Simulation summary

r²SCAN run on monoclinic Au4Ag7Sb (C2/m) finished: volume = 18.0 Å³ per atom
PBEsol run on monoclinic Nb10Mo (C2/m) finished: volume = 17.3 Å³ per atom